First-principles data

cubic LaCd(111) grown on hexagonal Mg(0001) was studied in r²SCAN+rVV10, where its work of separation (WoS) equals 1.46 J/m2, its shortest interatomic distance across the interface equals 2.92 angstrom and its Φ(LaCd) − Φ(Mg) equals -0.221 eV.
Fd-3m Si(100) on R-3m TlBiS2(10-14) was studied in r²SCAN+rVV10, where its work of separation (WoS) equals 1.24 J/m2, its shortest interatomic distance across the interface equals 2.14 angstrom and its potential step due to the interface dipole equals 0.136 eV.
Within r²SCAN+rVV10, Im-3m Nb(110) on Pnnm PtGe2(010) is found to have a work of separation (WoS) of 3.37 J/m2, a shortest interatomic distance across the interface of 2.57 angstrom and a Φ(Nb) − Φ(PtGe₂) of 0.0504 eV.
Within r²SCAN+rVV10, fcc Pt(111) grown on hexagonal Hf₃Al₃C₅(0001) is found to have a work of separation (WoS) of 4.72 J/m2, a shortest interatomic distance across the interface of 2.36 angstrom and a Φ(Pt) − Φ(Hf₃Al₃C₅) of 2.49 eV.
fcc Pt(100) grown on B2 TbMg(100) was studied in r²SCAN+rVV10, where its work of separation (WoS) equals 5.04 J/m2, its shortest interatomic distance across the interface equals 2.53 angstrom and its Φ(Pt) − Φ(TbMg) equals 2.90 eV.
Fm-3m LaS(100) on P-6m2 NbN(10-10) was studied in r²SCAN+rVV10, where its work of separation (WoS) equals 2.05 J/m2, its shortest interatomic distance across the interface equals 2.72 angstrom and its Φ(LaS) − Φ(NbN) equals -3.46 eV.
Within r²SCAN+rVV10, rock-salt CdO(100) grown on hexagonal MoSe₂(0001) is found to have a work of separation (WoS) of 0.555 J/m2, a shortest interatomic distance across the interface of 3.05 angstrom and a potential step due to the interface dipole of -0.0132 eV.
monoclinic BiVO₄(010) grown on C-type Lu₂O₃(100) was studied in r²SCAN+rVV10, where its work of separation (WoS) equals 1.49 J/m2, its shortest interatomic distance across the interface equals 2.07 angstrom and its potential step due to the interface dipole equals -0.00835 eV.
Within r²SCAN+rVV10, Pnnm PtGe2(010) on Fm-3m KF(100) (remark: this method failed a lab check: work of separation) is found to have a work of separation (WoS) of 0.288 J/m2.
Within r²SCAN+rVV10, cubic SnTe(100) grown on tetragonal CaO₂(001), lattice match 2 is found to have a work of separation (WoS) of 0.602 J/m2, a shortest interatomic distance across the interface of 1.93 angstrom and a potential step due to the interface dipole of -0.181 eV.
Within r²SCAN+rVV10, Pm-3m TbMg(100) on I-4 Cu2ZnSnSe4(100) (remark: this method failed a lab check: work of separation) is found to have a work of separation (WoS) of 3.27 J/m2.
Within r²SCAN+rVV10, InSe(0001) [P6₃/mmc] grown on cubic Tl₂PtCl₆(111) is found to have a work of separation (WoS) of 0.259 J/m2, a shortest interatomic distance across the interface of 3.41 angstrom and a potential step due to the interface dipole of -0.146 eV.
Within r²SCAN+rVV10, P4/nmm NdOBr(001) on P63/mmc MoSe2(0001) is found to have a work of separation (WoS) of 0.249 J/m2, a shortest interatomic distance across the interface of 3.74 angstrom and a potential step due to the interface dipole of -0.0975 eV.
Within r²SCAN+rVV10, trigonal Se(101̄0) grown on cubic BP(110) is found to have a work of separation (WoS) of 1.01 J/m2, a shortest interatomic distance across the interface of 2.08 angstrom and a potential step due to the interface dipole of 0.0926 eV.
Within r²SCAN+rVV10, P63/mmc Mg(0001) on P4/mmm Ba2Nb5O9(001) is found to have a work of separation (WoS) of 1.08 J/m2, a shortest interatomic distance across the interface of 2.02 angstrom and a Φ(Mg) − Φ(Ba₂Nb₅O₉) of 0.749 eV.
tetragonal Ba₂OTe(001) grown on PbFCl-type CaHBr(001) was studied in r²SCAN+rVV10, where its work of separation (WoS) equals 0.206 J/m2, its shortest interatomic distance across the interface equals 3.58 angstrom and its potential step due to the interface dipole equals 0.0735 eV.
Within r²SCAN+rVV10, bcc Li(100) grown on antiperovskite Ti₃AlC(100) is found to have a work of separation (WoS) of 1.72 J/m2, a shortest interatomic distance across the interface of 1.98 angstrom and a Φ(Li) − Φ(Ti₃AlC) of -1.37 eV.
Within r²SCAN+rVV10, rhombohedral LiCoO₂(0001) grown on ferroelectric orthorhombic HfO₂(110), lattice match 2 is found to have a work of separation (WoS) of 1.81 J/m2, a shortest interatomic distance across the interface of 1.75 angstrom and a potential step due to the interface dipole of -1.63 eV.
L12 CuAu₃(110) grown on cubic PoO₂(110) was studied in r²SCAN+rVV10 (remark: this method failed a lab check: work of separation), where its work of separation (WoS) equals 1.23 J/m2.
Within r²SCAN+rVV10, fcc Au(100) grown on orthorhombic SrZrO₃(010) (remark: this method failed a lab check: work of separation) is found to have a work of separation (WoS) of 1.15 J/m2.
CaFe2O4-type SrIn₂O₄(101) grown on hexagonal ZnO(101̄0) was studied in r²SCAN+rVV10, where its work of separation (WoS) equals 1.32 J/m2, its shortest interatomic distance across the interface equals 2.00 angstrom and its potential step due to the interface dipole equals -1.00 eV.
F-43m CdTe(110) on P63/mmc BaAgSb(10-12) was studied in r²SCAN+rVV10, where its work of separation (WoS) equals 0.873 J/m2, its shortest interatomic distance across the interface equals 2.79 angstrom and its potential step due to the interface dipole equals 1.18 eV.
Pc Ag2ZnSiS4(010) on Pmn21 Ag3AsS4(010) was studied in r²SCAN+rVV10, where its work of separation (WoS) equals 0.688 J/m2, its shortest interatomic distance across the interface equals 2.40 angstrom and its potential step due to the interface dipole equals 0.252 eV.
I-42m Cu2CdGeSe4(001) on P-4m2 InGaAs2(001) [zincblende (100)] was studied in r²SCAN+rVV10, where its work of separation (WoS) equals 1.20 J/m2, its shortest interatomic distance across the interface equals 2.34 angstrom and its potential step due to the interface dipole equals -0.181 eV.
Within r²SCAN+rVV10, cubic NaCl(100) grown on monoclinic ZrS₃(001) is found to have a work of separation (WoS) of 0.209 J/m2, a shortest interatomic distance across the interface of 3.35 angstrom and a potential step due to the interface dipole of 0.00114 eV.
Within r²SCAN+rVV10, tetragonal PaAs₂(001) grown on tetragonal AlInP₂(001) [zincblende (100)] (remark: this method failed a lab check: work of separation) is found to have a work of separation (WoS) of 1.30 J/m2.
I4/mmm In(110) on P21/m Ir4Si5(001) was studied in r²SCAN+rVV10, where its work of separation (WoS) equals 2.28 J/m2, its shortest interatomic distance across the interface equals 2.76 angstrom and its Φ(In) − Φ(Ir₄Si₅) equals -0.566 eV.
Within r²SCAN+rVV10, cubic PtAl(100) grown on hexagonal Co(101̄0) is found to have a work of separation (WoS) of 3.13 J/m2, a shortest interatomic distance across the interface of 2.36 angstrom and a Φ(PtAl) − Φ(Co) of -0.237 eV.
rock-salt InTe(100) grown on hexagonal BaAgP(101̄0) was studied in r²SCAN+rVV10 (remark: this method failed a lab check: work of separation), where its work of separation (WoS) equals 0.807 J/m2.
Cmc21 ZrGeTe4(010) on Fd-3m La2Hf2O7(110) was studied in r²SCAN+rVV10, where its work of separation (WoS) equals 0.466 J/m2, its shortest interatomic distance across the interface equals 3.08 angstrom and its potential step due to the interface dipole equals 0.0582 eV.
Within r²SCAN+rVV10, P63/mmc Cr2AlC(0001) on Pm-3n W(110) is found to have a work of separation (WoS) of 5.49 J/m2, a shortest interatomic distance across the interface of 2.49 angstrom and a Φ(Cr₂AlC) − Φ(W) of -0.152 eV.
C2/m Nb2Se(001) on I23 Bi12GeO20(110) was studied in r²SCAN+rVV10 (remark: this method failed a lab check: work of separation), where its work of separation (WoS) equals 0.995 J/m2.